Simulation summary

When an N atom (bonded to 4 Ga at 1.86 to 1.95 Å; 1.9 Å from the defect's centre; 1.6 Å into the GaN from the interface at the Ga face (0001) of GaN) at a Ga dangling bond (backed by three N) (charge +1; 1.1 Å into the GaN from the interface at the Ga face (0001) of GaN) in a stack of SiO2 on the polar faces of GaN is calculated with r2SCAN ΔSCF on HSE06 geometries (remark: atoms' shifts narrowly missed their lab check; one small model of the interface), the N 1s core-level shift relative to the mean binding energy inside defect-free GaN is 0.48 eV.

When an N atom (in C6H18N3Zr; bonded to 2 H and Zr; accepting an H bond from O) of the adsorbed product of the step O-Zr(NEtMe)3* + NH3 → O-Zr(NH2)(NEtMe)2* + HNEtMe (earlier: Zr(NEtMe)4 binds at O-H and loses NEtMe as HNEtMe) on α-cristobalite SiO<sub>2</sub>(101) surface with 4.9 single silanol groups per nm² (adsorbed at an areal density of 0.61/nm²) is calculated with r2SCAN ΔSCF on r2SCAN+rVV10 geometries (remark: not checked against measurements; the product may have lower forms), the N 1s BE shift from N with 3 bonded H neighbors in NH<sub>3</sub> vapor is -2.18 eV, the N 1s CLS in the initial-state approximation, relative to N bonded to 3 H in an isolated NH<sub>3</sub> molecule is 0.13 eV and the final-state contribution to the N 1s core-level shift relative to N bonded to 3 H in gas-phase NH<sub>3</sub> is -2.31 eV.